Simulation summary

Q: What does hybrid DFT (HSE06) give for Mg and Hf co-doped wurtzite Al0.75Sc0.25N (4.17% and 4.17% of cation sites, respectively) (stress-free, one quasi-random Al32Sc12Hf2Mg2N48 cell, single domain) (remark: not checked against measurements)?
A: The 33 component of the piezoelectric stress tensor e is 2.41 C/m2, the 31 component of the piezoelectric stress tensor e is -0.71 C/m2, the 15 component of the piezoelectric stress tensor e is -0.27 C/m2 and the e31,f is -2.13 C/m2.

Task: estimate the DFT (r2SCAN) result for C on O's site next to interstitial H in monoclinic HfO2 in P21/c (charge +1, at a 3-fold site of O, C1 symmetry).
Answer: H–C bond length at the defect 1.086 Å and net integrated spin magnetization 0 Bohr magnetons

Task: estimate the r2SCAN+rVV10 result for orthorhombic Pca2₁ Hf0.5Zr0.5O2 ((101) film at -1% biaxial strain, one quasi-random Hf16Zr16O64 cell).
Answer: effective coordination number of hafnium 6.8, average bond length lav of Hf 2.126 Å, effective coordination number of zirconium 6.8, average bond length lav of Zr 2.139 Å, effective coordination number of oxygen 3.4 and average bond length lav of O 2.131 Å

Q: What does TASK give for an interface-adjacent O vacancy in the SiO2/4H-SiC(1-100) heterostructure (5.5 Å into the amorphous SiO2 from interface 2, at a site bonded to 2 Si) (remark: one site in one model; the same calculation in HSE06 missed its lab check)?
A: The ε(+2/0) − E_VBM, 4H-SiC is 0.34 eV.

Task: estimate the r2SCAN with semicore states result for a Zn atom (bonded to 4 O at 1.95 to 2.15 Å) in amorphous In-Ga-Zn oxide (In:Ga:Zn = 3:1:1) (defect-free, quenched sample 4) (remark: such values missed their lab check; a learned potential made the glass).
Answer: zinc-67 quadrupolar coupling C_Q 28.3 MHz

Task: estimate the LAK on r2SCAN geometries result for an O atom (bonded to 1 In, 1 Ga and 1 Zn; 2.89 Å from the defect) at an O vacancy (charge +2; the missing O was bonded to 2 In and 2 Zn; nearest metals Zn at 2.2 Å, In at 2.3 Å, In at 2.4 Å, Zn at 2.5 Å and Zn at 3.4 Å) in amorphous InGaZnO4 (remark: such values missed their lab check; a learned potential made the glass; the sign means little, as η is near 1).
Answer: ¹⁷O quadrupolar coupling constant C_Q -3.84 MHz

Q: What does HSE06 (partly with r2SCAN force constants) + T-matrix and Boltzmann transport give for Ti on Mg's site in MgO in Fm-3m (charge +2, no free-carrier scattering, 1e20 defects/cm³) (remark: the same calculation in r2SCAN missed its lab check on dopants that give free carriers)?
A: The lattice thermal conductivity at room temperature with defect scattering from the mass difference only is 49.3 W m⁻¹ K⁻¹.

Task: estimate the LDA on rescaled PBEsol geometries result for the [1-10] step on the (110) surface of molybdenum disilicide (C11b structure, unreconstructed, one layer high, from the vicinal (1 1 -1) surface with terraces 7.8 Å wide, lowest-energy edge termination in PBEsol at midway chemical potentials, whose least coordinated atom is Si with 5 neighbours, with 1 more Si atom per period than the crystal and its terraces would have) (remark: the same calculation in r2SCAN+rVV10 missed its lab check; not converged with the slab's thickness or the k-mesh).
Answer: formation energy per step period at the center of the chemical potential range bounded by the pure elements 123 meV, step line energy at the midpoint of the chemical potential range bounded by the pure elements 27.3 meV/Å, formation energy per step period at the chemical potential of elemental molybdenum 559 meV and formation energy per step period at the chemical potential of elemental silicon -313 meV

Task: estimate the HSE06 on r2SCAN geometries result for an O atom (bonded to 3 In; 3.37 Å from the defect) at an O vacancy (charge 0; the missing O was bonded to 3 In and 1 Ga; nearest metals Ga at 1.8 Å, In at 2.0 Å, In at 2.4 Å, In at 2.5 Å and Ga at 3.5 Å) in a-InGaZnO (In:Ga:Zn = 2:1:2) (remark: such values missed their lab check; a learned potential made the glass).
Answer: ¹⁷O quadrupolar coupling constant C_Q 6.05 MHz

Q: What does r2SCAN+rVV10 give for the removal of one surface atom as H2O(g) on hydroxylated cubic bixbyite In2O3(111) (initial bridging OH density 3.4 nm⁻²) at an adsorbed HCl coverage of 0.6 nm⁻² (1.78 nm² cell) (remark: not checked against measurements; a rebuilt layer, which a real surface needn't reach; an upper bound)?
A: The lowest-energy removal cost among the sites examined, any ligands taken off the surface is 1.22 eV.

Task: estimate the r2SCAN+rVV10 result for monolayer MoS2, after adsorbing 8.6 H per nm² (1.40 nm² cell) (remark: a rebuilt layer, which a real surface needn't reach).
Answer: no. of broken back bonds (whole cell) 8

Q: What does DFT (r2SCAN) give for an extra Au atom in amorphous Ta4N5 (relaxed from the largest voids, mean over sites) (remark: a learned potential made the glass)?
A: The net atomic charge of Au from Bader analysis, saddle point of the easiest hop is -0.53 e, the QTAIM atomic volume of Au at the saddle point of the hop with the smallest migration barrier is 22.8 Å3, the local magnetic moment of Au at the transition state of the lowest-barrier jump is 0.0 Bohr magnetons and the nearest-neighbor distance of Au at the saddle point of the lowest-barrier hop is 2.22 Å.